Simulation summary

| Crystal | System | Theory | Remark | Result |
|---|---|---|---|---|
| (101)-oriented alpha-cristobalite SiO2 with a silanol number of 4.9 OH/nm2 (all single silanols) | reaction O-AlMe2* + AcOH → O-AlMe(OAc)* + CH4 (co-reactant's ligand exchange; following O-H* + AlMe3 → O-AlMe2* + CH4; the grafted Al is bonded to one O and one OH of the surface), 1.63 nm² supercell | r2SCAN+rVV10 | charges from the smooth valence density | Bader partial charge q of the Al reaction center in the transition state 2.39 e; Bader partial charge q of the C reaction center in the transition state -0.69 e; Bader partial charge q of the H reaction center in the transition state 0.51 e |
| clean (10-10) AlN | reaction PH3(g) → PH2* + H* (dissociative adsorption; PH2 goes to the Al atom and H to the N atom) at two top atoms that face each other across a trough (bare Al and bare N), 1.23 nm² supercell | r2SCAN+rVV10 | charges from the smooth valence density | Bader partial charge q of the Al reaction center in the transition state 2.36 e; Bader partial charge q of the N reaction center in the transition state -2.24 e; Bader partial charge q of the P reaction center in the transition state 0.73 e; Bader partial charge q of the H reaction center in the transition state 0.06 e |